Calculated properties

wurtzite MgO with 8 Be for Mg in 16 formula units, lowest arrangement found, stress-free, space group Pca21 by r2SCAN+rVV10 (remark: not checked against measurements; the wurtzite cell's phonons weren't tested) -> lattice constant along the shortest axis 2.958 angstrom, second-largest lattice parameter 3.185 angstrom, largest unit cell length 4.381 angstrom, unit-cell volume per formula unit (V/Z) 17.39 Å3, greatest distance of any atom from its ideal site 0.34 angstrom
AgTaO3 in the hexagonal 4H structure, fully optimized at 0 GPa, P-62c space group by r2SCAN+rVV10 (remark: not checked against measurements; the 4H hexagonal cell's phonons weren't tested) -> lattice constant along the shortest axis 5.799 angstrom, second-largest lattice parameter 5.799 angstrom, largest unit cell length 9.671 angstrom, unit-cell volume per formula unit (V/Z) 70.41 Å3, greatest distance of any atom from its ideal site 2.42 angstrom
anatase TiO2 co-doped with 1 Mg on Ti and 2 F on O sites per 16 formula units, energetically preferred among sampled configurations, mechanically free, C2 structure by r2SCAN+rVV10 (remark: not checked against measurements) -> lattice constant along the shortest axis 3.782 angstrom, second-largest lattice parameter 3.782 angstrom, largest unit cell length 9.544 angstrom, unit-cell volume per formula unit (V/Z) 34.13 Å3, greatest distance of any atom from its ideal site 0.15 angstrom
α-PbO2 phase of TiO2 with 2 boron in place of titanium and 1 oxygen vacancy per 8 formula units, energetically preferred among sampled configurations, mechanically free, P1 structure by r2SCAN+rVV10 (remark: not checked against measurements; the α-PbO2-type cell is probably only metastable; the α-PbO2-type cell is partly reconstructed; the α-PbO2-type cell's phonons weren't tested) -> lattice constant along the shortest axis 4.526 angstrom, second-largest lattice parameter 4.853 angstrom, largest unit cell length 5.519 angstrom, unit-cell volume per formula unit (V/Z) 30.21 Å3, greatest distance of any atom from its ideal site 1.82 angstrom
TiO2 (anatase, 8 f.u.) with Ti partially replaced by 1 In and 1 V, lowest arrangement found, stress-free, space group Cmm2 by r2SCAN+rVV10 (remark: not checked against measurements) -> lattice constant along the shortest axis 3.699 angstrom, second-largest lattice parameter 3.806 angstrom, largest unit cell length 10.060 angstrom, unit-cell volume per formula unit (V/Z) 35.41 Å3, greatest distance of any atom from its ideal site 0.48 angstrom
α-PbO2-type TiO2 with 4 F for O and 1 Ti vacancy in 8 formula units, lowest arrangement found, stress-free, space group P1 by r2SCAN+rVV10 (remark: not checked against measurements; the α-PbO2-type cell's phonons weren't tested) -> lattice constant along the shortest axis 4.552 angstrom, second-largest lattice parameter 4.930 angstrom, largest unit cell length 5.518 angstrom, unit-cell volume per formula unit (V/Z) 30.96 Å3, greatest distance of any atom from its ideal site 0.24 angstrom
alpha-PbO2-type polymorph of TiO2 with 1 beryllium and 2 antimony co-substituted for titanium in every 8 formula units, energetically preferred among sampled configurations, mechanically free, P1 structure by r2SCAN+rVV10 (remark: not checked against measurements; the α-PbO2-type cell is partly reconstructed; the α-PbO2-type cell's phonons weren't tested) -> lattice constant along the shortest axis 4.571 angstrom, second-largest lattice parameter 4.907 angstrom, largest unit cell length 5.573 angstrom, unit-cell volume per formula unit (V/Z) 31.25 Å3, greatest distance of any atom from its ideal site 1.24 angstrom
4H hexagonal NdScO3, stress-free, space group P31c by r2SCAN+rVV10 (remark: not checked against measurements; the 4H hexagonal cell's phonons weren't tested) -> lattice constant along the shortest axis 5.681 angstrom, second-largest lattice parameter 5.681 angstrom, largest unit cell length 9.954 angstrom, unit-cell volume per formula unit (V/Z) 69.55 Å3, greatest distance of any atom from its ideal site 0.96 angstrom
anatase TiO2 co-doped with 1 Gd on Ti and 1 F on O sites per 8 formula units, lowest-energy config. found, stress = 0, SG Cm by r2SCAN+rVV10 (remark: not checked against measurements) -> lattice constant along the shortest axis 3.772 angstrom, second-largest lattice parameter 3.806 angstrom, largest unit cell length 10.113 angstrom, unit-cell volume per formula unit (V/Z) 36.30 Å3, greatest distance of any atom from its ideal site 0.72 angstrom
anatase TiO2 with 1 Ge for Ti in 16 formula units, stress-free, space group P-4m2 by r2SCAN+rVV10 (remark: not checked against measurements) -> lattice constant along the shortest axis 3.766 angstrom, second-largest lattice parameter 3.766 angstrom, largest unit cell length 9.533 angstrom, unit-cell volume per formula unit (V/Z) 33.80 Å3, greatest distance of any atom from its ideal site 0.09 angstrom
α-PbO2 phase of TiO2 with 1 zinc in place of titanium and 1 oxygen vacancy per 8 formula units, energetically preferred among sampled configurations, mechanically free, P1 structure by r2SCAN+rVV10 (remark: not checked against measurements; the α-PbO2-type cell's phonons weren't tested) -> lattice constant along the shortest axis 4.574 angstrom, second-largest lattice parameter 4.997 angstrom, largest unit cell length 5.489 angstrom, unit-cell volume per formula unit (V/Z) 31.32 Å3, greatest distance of any atom from its ideal site 0.43 angstrom
scandium- and tantalum-doped TiO2 anatase (1 Sc and 1 Ta in place of titanium in 8 formula units), lowest-energy config. found, stress = 0, SG P-42m by r2SCAN+rVV10 (remark: not checked against measurements) -> lattice constant along the shortest axis 3.811 angstrom, second-largest lattice parameter 3.811 angstrom, largest unit cell length 9.705 angstrom, unit-cell volume per formula unit (V/Z) 35.24 Å3, greatest distance of any atom from its ideal site 0.13 angstrom